DFT results

We ran r2SCAN on CaAc3P2Te2 (R-3m) and found that its D_calc is 6.51 g/cc, its energy relative to competing phases is -1 meV per atom, its atomisation energy per atom is 4.85 eV/atom and its electronic DOS g(EF) is 0.18 per eV per atom. We ran r2SCAN on ScSbTe (P4/nmm) and found that its D_calc is 6.36 g/cc, its atomisation energy per atom is 3.92 eV/atom and its electronic DOS g(EF) is 0.185 per eV per atom. When YTeCl (C2/m) is calculated with r2SCAN+rVV10, the D_calc is 4.28 g/cc and the atomisation energy per atom is 4.77 eV/atom. We ran r2SCAN on NaLi4 (I4/mmm) and found that its D_calc is 0.69 g/cc, its energy relative to competing phases is 19 meV per atom, its atomisation energy per atom is 1.46 eV/atom and its electronic DOS g(EF) is 0.42 per eV per atom. We ran r2SCAN on Y4SiAs2Br (I4/mmm) and found that its D_calc is 5.14 g/cc, its energy relative to competing phases is 34 meV per atom and its electronic DOS g(EF) is 0.22 per eV per atom. We ran r2SCAN+rVV10 on HgICl (Cmc2_1) and found that its D_calc is 5.96 g/cc, its energy relative to competing phases is 18 meV per atom and its atomisation energy per atom is 1.74 eV/atom. We ran r2SCAN on YCuSi (P6_3/mmc) and found that its D_calc is 5.36 g/cc and its electronic DOS g(EF) is 0.42 per eV per atom. When Ra8HfSn3O16 (I4/mmm) (spin-paired calculation) is calculated with r2SCAN, the D_calc is 8.82 g/cc and the atomisation energy per atom is 5.32 eV/atom. We ran r2SCAN+rVV10 on V2AlC MAX phase (P63/mmc) and found that its D_calc is 4.97 g/cc, its energy relative to competing phases is -41 meV per atom, its atomisation energy per atom is 5.93 eV/atom and its electronic DOS g(EF) is 0.58 per eV per atom. Experimentally, it has a density of 4.81 g/cm³ (polycrystal). When Ti4OS7 (P2_1/m) is calculated with r2SCAN, the D_calc is 3.05 g/cc, the energy relative to competing phases is 31 meV per atom and the atomisation energy per atom is 5.22 eV/atom. When Nb5B8F2 (Immm) is calculated with r2SCAN, the D_calc is 6.34 g/cc, the energy relative to competing phases is 102 meV per atom, the atomisation energy per atom is 6.67 eV/atom and the electronic DOS g(EF) is 0.29 per eV per atom. We ran r2SCAN on ordered Hf0.5Ti0.5Pt3 (P4/mmm) and found that its D_calc is 18.61 g/cc, its energy relative to competing phases is 9 meV per atom, its atomisation energy per atom is 6.67 eV/atom and its electronic DOS g(EF) is 0.14 per eV per atom. When ordered Ba0.75Ca0.25Br2 (P-43m) is calculated with r2SCAN+rVV10, the D_calc is 4.20 g/cc and the atomisation energy per atom is 4.17 eV/atom. We ran r2SCAN+rVV10 on NaPt2Se3 (R-3m) and found that its D_calc is 8.01 g/cc, its energy relative to competing phases is 11 meV per atom and its atomisation energy per atom is 4.21 eV/atom. When Cs2CdI2Cl2 (I4/mmm) is calculated with r2SCAN+rVV10, the D_calc is 4.40 g/cc, the energy relative to competing phases is -18 meV per atom and the atomisation energy per atom is 2.90 eV/atom. When AsNTeO7 (C2) is calculated with r2SCAN+D4, the D_calc is 4.16 g/cc and the energy relative to competing phases is 83 meV per atom. When KCa2Cu2 (P-6m2) is calculated with PBEsol, the D_calc is 2.48 g/cc and the electronic DOS g(EF) is 0.57 per eV per atom. When K3Ni(CN)3 (P63/m) is calculated with r2SCAN, the D_calc is 1.93 g/cc, the energy relative to competing phases is 42 meV per atom and the atomisation energy per atom is 4.85 eV/atom. We ran r2SCAN on Li4AlB6 (P-6m2) and found that its D_calc is 1.65 g/cc, its atomisation energy per atom is 4.47 eV/atom and its electronic DOS g(EF) is 0.16 per eV per atom. We ran r2SCAN+rVV10 on Zr2CoIrBi2 (P-4m2) and found that its D_calc is 11.30 g/cc, its energy relative to competing phases is 17 meV per atom and its atomisation energy per atom is 5.53 eV/atom. We ran r2SCAN+rVV10 on NbP (Fm-3m) and found that its D_calc is 6.37 g/cc, its atomisation energy per atom is 5.88 eV/atom and its electronic DOS g(EF) is 0.69 per eV per atom. In the lab, NbP (tetragonal, I41md) shows a density of 6.5 g/cm³ (298 K). We ran r2SCAN on Ni3PdBe4 (Im-3m) and found that its D_calc is 7.07 g/cc, its energy relative to competing phases is 44 meV per atom, its atomisation energy per atom is 4.60 eV/atom and its electronic DOS g(EF) is 0.40 per eV per atom. We ran r2SCAN on FeSn2 (I4/mcm) and found that its D_calc is 8.45 g/cc, its energy relative to competing phases is 124 meV per atom, its atomisation energy per atom is 3.60 eV/atom and its electronic DOS g(EF) is 0.18 per eV per atom. When NaNbO3 (R3c) is calculated with r2SCAN, the D_calc is 4.55 g/cc and the atomisation energy per atom is 5.95 eV/atom. In the lab, NaNbO3 (lueshite, Pbcm) shows a density of 4.44 g/cm³. When K2LiGaF6 (Fm-3m) is calculated with r2SCAN, the D_calc is 3.59 g/cc, the energy relative to competing phases is -33 meV per atom and the atomisation energy per atom is 4.26 eV/atom. We ran r2SCAN on Tl7Se (P4/mmm) and found that its D_calc is 10.54 g/cc, its atomisation energy per atom is 2.25 eV/atom and its electronic DOS g(EF) is 0.385 per eV per atom. We ran r2SCAN+D4 on BiCl3 (P6_3) and found that its D_calc is 4.90 g/cc. As measured, BiCl3 (phase not stated) has a density of 4.7 g/cm³ (298 K). When La3Cu3Sb4 (I-43d) is calculated with r2SCAN, the D_calc is 7.52 g/cc, the energy relative to competing phases is -5 meV per atom and the atomisation energy per atom is 4.32 eV/atom. When Ti2CClF (P3m1) is calculated with r2SCAN+rVV10, the D_calc is 4.06 g/cc, the energy relative to competing phases is 25 meV per atom, the atomisation energy per atom is 5.97 eV/atom and the electronic DOS g(EF) is 0.38 per eV per atom. We ran r2SCAN on YAlO3 (R-3c) and found that its D_calc is 5.39 g/cc, its energy relative to competing phases is 26 meV per atom and its atomisation energy per atom is 6.86 eV/atom. When YAlO3 (orthorhombic perovskite, Pnma) is measured, the density is 5.35 g/cm³. We ran r2SCAN on PbPt2Se3 (P4_12_12) and found that its D_calc is 8.56 g/cc, its energy relative to competing phases is 65 meV per atom and its atomisation energy per atom is 4.05 eV/atom. When ZnGa2P4 (C2/c) is calculated with r2SCAN, the D_calc is 3.95 g/cc, the energy relative to competing phases is 23 meV per atom and the atomisation energy per atom is 3.38 eV/atom.